Within DD-PBE0 on r2SCAN+rVV10 geometries, the rutile polymorph of TiO2 ((111) layer biaxially strained by -0.5%, C2/m space group) (remark: not checked against measurements) is found to have a calculated bandgap energy of 3.0 eV.
A Zr atom (in C8H26N4Zr; bonded to 4 N, and to 3 O of the surface) of reacted Zr(NMe2)4 (turned into C8H26N4Zr (with H2 from the slab, on O)) on 4H-SiC(0001) with each outermost Si capped by one OH (surface concentration Γ = 1.02 nm⁻²) was studied in r2SCAN ΔSCF on r2SCAN+rVV10 geometries (remark: its lab check passed, but had no case like this; an idealized termination; its calibration, in a metal, may not carry over; other products may be lower; less sure for a transition metal in a compound), where its Zr 3d5/2 XPS peak position on a binding-energy scale zeroed at the adsorbate-free surface's vacuum level and calibrated with one measured line equals 186.13 eV.
Within transition-state theory on r2SCAN+rVV10, the reaction GeH4(g) + Cl* → H* + GeH3Cl(g) (exchange with a surface group; the two bonds swap partners) at a surface Si atom on Cl-covered Si0.5Ge0.5(001)-2×1, strained to the lattice of Si (−2.0%) (2.36 nm² cell) (remark: not checked against measurements; one random arrangement of the alloy) is found to have a log₁₀ of the rate of crossing the barrier from the gas, per free site, in s⁻¹, at p = 1 Torr and T = 400 °C of -8.1, a log₁₀ of the rate of crossing the barrier from the gas, per free site, in s⁻¹, at p = 1 Torr and T = 600 °C of -5.5, a log₁₀ of the rate of crossing the barrier from the gas, per free site, in s⁻¹, at p = 1 Torr and T = 800 °C of -3.8 and a log₁₀ of the rate of crossing the barrier from the gas, per free site, in s⁻¹, at p = 1 Torr and T = 1000 °C of -2.6.
Within transition-state theory on rev-vdW-DF2//r2SCAN+rVV10, the reaction HfCp(NMe2)3 → C11H22HfN3* + H* (by C-H scission; HfCp(NMe2)3 = (cyclopentadienyl)tris(dimethylamido)hafnium) at a full inhibitor layer of 2,2,6,6-tetramethyl-3,5-heptanedione (enol) (bound by Hthd → C11H19O2* + ½ H2; 1.9 per nm²), less one molecule per cell, on Ru (0001), bare (at a gas pressure of 10 Pa, in a 1.57 nm² simulation cell) (remark: not checked against measurements; assumes that the H is carried off; the inhibitors move aside, over an unknown barrier; with estimated vibrations) is found to have a log10(net TOF / s⁻¹) at 150 °C, without competing reactions of 3.4, a log10(net TOF / s⁻¹) at 250 °C, without competing reactions of 3.9 and a log10(net TOF / s⁻¹) at 350 °C, without competing reactions of 2.6.
HCl attack on a Si(OH)F2-OSiH3 cluster representing SiO2 with Si–O bond rupture in aqueous medium (extra explicit H2O: 3, etchant: 1 mol/L, preassociated, mechanism: associative) was studied in LC-ωPBE-D3(BJ)/SMD//B3LYP-D4 (remark: this method missed its lab check), where its Gibbs energy change ΔG for forming the prereaction complex from the separated reactants at 25 °C equals 18.3 kJ/mol, its G_rel of the 1st TS (forming Si–Cl bond, 25 °C, zero at separated reactants) equals 51.6 kJ/mol, its Gibbs free energy of the intermediate (adduct) relative to the separated reactants at 25 °C equals 46.5 kJ/mol, its ΔG(TS2, Si–O cleavage + H transfer) vs. separated reactants at 25 °C equals 84.9 kJ/mol and its product-complex free energy at 25 °C, referenced to the free reactants equals 55.1 kJ/mol.
Within optB88-vdW//rev-vdW-DF2, the reaction Zn(N(CH3)2)(C2H5)* → Zn(C2H5)* + N(CH3)2* on Mo(110) (remark: this method puts whole depositions too far uphill) is found to have a reaction energy E_rxn, non-interacting separate adsorbates of -0.41 eV.
the surface step Ni(CH2CHCH2)2* + H* → Ni(CH2CHCH2)* + CH3CHCH2* on δ-Ni2Si(100) terminated by Ni, with Miller indices referred to axes b < a < c was studied in harmonic transition-state theory on r2SCAN+rVV10//rev-vdW-DF2 (remark: the same calculation in rev-vdW-DF2 missed its lab check on barriers; the barrier may be far too high, as the path may not begin at the reactant's lowest pose), where its log10 of the site-normalized forward rate constant in s⁻¹ at unit coverages, 200 °C equals 4.9, its log10 of the site-normalized forward rate constant in s⁻¹ at unit coverages, 300 °C equals 6.3, its log10 of the site-normalized forward rate constant in s⁻¹ at unit coverages, 400 °C equals 7.3 and its log10 of the reverse rate constant in s⁻¹ at 300 °C, per site at unit coverages equals 0.0.
SiMe3(OMe) adsorbed on Si(100)-(2×1), with one OH and one H on each dimer, and every OH on the same side of the row (molecular adsorption, coverage 0.85 nm⁻²) was studied in r2SCAN+rVV10, where its shortest donor-H-to-acceptor distance in O-H···O hydrogen bonds from the surface equals 1.79 Å, its largest Si-O bond length change, adsorbed minus free molecule equals 0.041 Å, its largest C-O bond length change, adsorbed minus free molecule equals 0.019 Å and its largest Si-C bond length change, adsorbed minus free molecule equals -0.010 Å.